Computed values

According to MACE-MPA-0 (machine-learned potential), InTiO2 (C2/m) has an average volume per atom of 15.3 Å³/atom.
At the GGA-PBEsol level, a neutral germanium-on-sulfur antisite defect (site 1 of 3) in Ge8S3Te5 (Pm) (32 atoms per supercell) shows an average nearest-neighbor outward relaxation at the defect site of 0.010 Å and a maximum host-atom displacement of 0.221 Å.
At the HISS level, a (010) slab of Cd4HgS4Te (Cm) (4.2 Å thin film) (remark: doubtful: it includes the strain energy of another functional's geometry) shows an E_surf of 0.29 J m⁻².
According to SOGGA, a neutral calcium vacancy in K2Ca2PAs (P4mm) (24 atoms per supercell) has a total spin moment per cell of 2.001 μB and a largest local spin magnetic moment μ_spin of 0.194 μB.
According to DFT-LDA, a sheet of ZrTi2Sn2Se10 (C2/m) (1 layer) (remark: doubtful: it includes the strain energy of another functional's geometry) has a ΔH_f of -0.77 eV/atom.
According to HSE, a sodium-for-copper substitution in tricopper nitride (Pm-3m) (1-in-24 replacement) has a theoretical widest gap in the density of states around E_F of 0.977 eV and a theoretical energy gap between occupied and unoccupied states of 0.977 eV. Measurements on undoped Cu3N (anti-ReO3, Pm-3m) find an optical gap of 1.92 eV (UV-vis absorption).
At the HSE level, a (001) slab of SmRhO3 (Pnma) (5.3 Å thin film) shows a largest local spin magnetic moment μ_spin of 4.907 μB.
According to DFT-LDA, LaRu2In2B (P4/mmm) has an electronic density of states near the Fermi level (within about 0.4 eV) of 0.459 states/eV per atom.